Compound; Symmetry; System; Theory; Valence band maximum below the vacuum level [eV]; measured
bismuth oxyselenide (Bi2O2Se); C2/c; (100)-oriented surface, 8.3 Å slab; vdW-DF2; 4.69; Bi2O2Se (I4/mmm): ionisation energy 5.1 eV (n-type, valence band level)
BaN3Cl; P21/m; (010)-oriented surface, 4.4 Å slab; BEEF-vdW; 6.77; -
strontium calcium silicide SrCaSi; F-43m; (110)-oriented surface, 5.2 Å slab; r2SCAN; 2.87; -
ordered Mg0.5Cd0.5S; P-4m2; (100)-oriented surface, 18.3 Å slab; LDA; 6.27; -
SnH2F2; P21; freestanding sheet, 1L nanosheet; LDA; 6.37; -
ordered Mg0.75Zn0.25O; P4/nmm; (100)-oriented surface, 7.5 Å slab; PBEsol; 4.36; -
platinum disulfide (PtS2); R-3m; freestanding sheet, 1L nanosheet; TASK; 6.63; -
AlInS2Se; Cmc21; freestanding sheet, 1L nanosheet; LDA; 6.74; -